Computed values

## a single Rh adatom at an A step (with a square microfacet), with W in every second site of its edge, of Rh(111)
transition-state theory on RPBE with PBEsol's prefactor results
remark: the same calculation in r2SCAN+rVV10 missed its lab check on barriers; the added element's arrangement is assumed; the prefactor is assumed, and may be tenfold off
rate per path of descending the step by exchange (25 °C): 3.5e+06 s⁻¹
rate per path of descending the step by exchange (100 °C): 5.1e+07 s⁻¹
rate per path of descending the step by exchange (250 °C): 1.1e+09 s⁻¹
rate per path of descending the step by exchange (400 °C): 6.1e+09 s⁻¹

## Cu/Cu(111), single adatom at a B-type step with alternating Cu and Co edge atoms
transition-state theory on RPBE with PBEsol's prefactor results
remark: the same calculation in r2SCAN+rVV10 missed its lab check on barriers; the added element's arrangement is assumed; the prefactor is assumed, and may be tenfold off
rate per path of descending the step by exchange (25 °C): 7.3e+09 s⁻¹
rate per path of descending the step by exchange (100 °C): 2.3e+10 s⁻¹
rate per path of descending the step by exchange (250 °C): 8.3e+10 s⁻¹